{"formula": "w-aluminum nitride", "case": "missing Al atom complexed with an Y-for-Al substitution, charge -1, spin 1, about Cs symmetry, nucleus: Al with 4 N at 1.87 to 1.89 Å, 1.88 Å from the atom with the most spin, mean of 2 alike", "xc": "r²SCAN on HSE06 geometries", "remark": "the isotropic part lacks core polarization", "²⁷Al isotropic hyperfine coupling constant [MHz]": -11.5, "axial part b of the aluminum-27 hyperfine interaction (A∥ = A_iso + 2b) [MHz]": 0.68}
{"formula": "alpha-Al2O3", "sg": "R-3c", "case": "Zn on Al's site next to a vacancy of Al, charge -2, spin 1, about C1 symmetry, nucleus: Al with 6 O at 1.83 to 1.99 Å, 1.92 Å from the atom with the most spin", "xc": "DFT-HSE06", "remark": "the isotropic part lacks core polarization", "²⁷Al isotropic hyperfine coupling constant [MHz]": -11.7, "axial part b of the aluminum-27 hyperfine interaction (A∥ = A_iso + 2b) [MHz]": 0.65}